Within r2SCAN+rVV10, a surface Mo atom (bonded to H, O and 10 Mo; 1.1 Å below the adsorbate-free surface's top heavy atom) beside intact adsorbed SiHMe3 on Mo(110)-(2×1) with 0.5 ML of O in threefold hollow sites (coverage 0.89 per nm²) (remark: at best metastable, as a reacted form is lower) is found to have a Mo–H bond length of 1.99 Å, a Mo–O bond length of 2.06 Å, a shortest Mo–Mo bond length of 2.61 Å and an upper end of the Mo–Mo bond-length range of 3.21 Å.